First-principles data

[r²SCAN] Ta4V2Ni3Si3 (Amm2) (remark: the magnetic order is undecided): max. atomic moment = 0.35 μB, magnetization = 0.00 T, absolute value of the spin polarization at E_F = 0.0 %, ferromagnetic stabilization energy relative to the lowest competing magnetic order = -1.1 meV per magnetic atom
[r²SCAN] Eu₂MgSi₂ (P4/mbm): crystallographic density D_x = 5.23 g/cc, energy relative to the most stable decomposition products = 52 meV atom⁻¹, cohesive energy = 3.61 eV per atom, total DOS at the Fermi energy = 0.81 per eV per atom
[PBE] UMn₂P₂ (I4/mmm): cell volume per atom = 14 Å³ per atom
[the RPA on formation and cohesion (on PBEsol's orbitals)] SrIn4 (I4/mmm): atomisation energy per atom within the random phase approximation (RPA) = 2.49 eV per atom
[r²SCAN] TaIr (Pm-3m): crystallographic density D_x = 19.05 g/cc, energy relative to the most stable decomposition products = 353 meV atom⁻¹, cohesive energy = 7.84 eV per atom, total DOS at the Fermi energy = 1.17 per eV per atom
[r2SCAN+rVV10] Al2Se3 (Cc): net spin moment = 0.0 Bohr magnetons per atom
[r2SCAN+rVV10] CaFe₄P₄ (P4/mmm): net spin moment = 0.0 Bohr magnetons per atom
[HSE06] KBS₂O₈ (C2): formation enthalpy = -1.7 eV per atom
[r2SCAN+D4] Lu2SbO3Br3 (P-3m1): net spin moment = 0.0 Bohr magnetons per atom
[r²SCAN] LaMnFeGe₂ (Cmme): cell volume per atom = 19 Å³ per atom
[HSEsol] Mg₃CdS₄ (Pm3̄m): calculated E_g = 1.4 eV
[r²SCAN] MoBO4 (I41/amd): elastic shear modulus = 134 GPa, tensile modulus = 343 GPa
[r²SCAN] orthorhombic CaTiO₃ (Pnma): net spin moment = 0.0 Bohr magnetons per atom
[r²SCAN] CsAg₂F₇ (C2/c): energy relative to the most stable decomposition products = -5 meV atom⁻¹, cohesive energy = 2.89 eV per atom
[r²SCAN] NaLaCu2P2 (P63/mmc): formation enthalpy = -0.8 eV per atom
[r2SCANh] Sr₂HfTiO₆ (R3̄): formation enthalpy = -3.6 eV per atom
[r²SCAN] Li₂BaSi₂O₆ (P2₁): calculated smallest direct band-gap energy E_g,dir = 5.22 eV
[r²SCAN] Mn₆Ir₂N (I4/mmm): net spin moment = 0.0 Bohr magnetons per atom
[r2SCAN+rVV10] BiSn₄AsTe₄ (R3̄m): formation enthalpy = -0.2 eV per atom
[r2SCAN+D4] PtGaI₇ (P1̄): formation enthalpy = -0.3 eV per atom
[rev-vdW-DF2] PdI₂Br₂ (Pbam): cell volume per atom = 30 Å³ per atom
[PBE] CsPbLuF6 (C2/c): cell volume per atom = 19 Å³ per atom
[r2SCAN+U] Rb2NiPdF6 (P4/mmm): cell volume per atom = 15 Å³ per atom
[r2SCAN+rVV10] NaScI₄ (Cmcm): crystallographic density D_x = 3.84 g/cc, energy relative to the most stable decomposition products = 125 meV atom⁻¹, cohesive energy = 3.18 eV per atom